Computed values

Q: What does r²SCAN give for Al2 P1 in C2/m?
A: The density of states within about 0.4 eV of the Fermi level is 0.375 states/eV per atom.

Q: What does WC give for Al1 C2 Mo1 Ti2 in P6₃mc?
A: The density of states within about 0.4 eV of the Fermi level is 0.356 states/eV per atom.

Q: What does BLYP give for Ag1 Cu3 Nb2 in P6̄m2?
A: The density of states within about 0.4 eV of the Fermi level is 0.408 states/eV per atom.

Q: What does r²SCAN give for ordered LaZn₁.₅Cd₀.₅ in P6̄m2?
A: The density of states within about 0.4 eV of the Fermi level is 0.854 states/eV per atom and the highest zone-centre vibration of the computed cell is 163.6 cm⁻¹.

Task: estimate the LDA result for N2 P1 W3 in R32.
Answer: density of states within about 0.4 eV of the Fermi level 0.542 states/eV per atom

Task: estimate the r2SCAN-L result for B2 Ga1 in P6/mmm.
Answer: density of states within about 0.4 eV of the Fermi level 0.170 states/eV per atom

Task: estimate the LDA result for Ir5 V1 in Cmmm.
Answer: density of states within about 0.4 eV of the Fermi level 0.755 states/eV per atom

Q: What does r²SCAN give for Ir2 Nb1 V5 in P4̄m2?
A: The density of states within about 0.4 eV of the Fermi level is 0.750 states/eV per atom, the highest zone-centre vibration of the computed cell is 359.4 cm⁻¹ and the energy of mixing from Nb3Ir and V3Ir in the Pm-3n structure is 40.03 meV/atom.